formula & space group & system & method & net atomic charge of Bi from Bader analysis, defect charge state +2 [e] & net atomic charge of Bi from Bader analysis, defect charge state +1 [e] & net atomic charge of Bi from Bader analysis, defect charge state 0 [e] \\
\hline
AlGa$_3$P$_4$ & #215 & Bi substituting for Al, alloy with an ordered atomic arrangement & DFT (r2SCAN) & 0.80 & 0.82 & 0.84 \\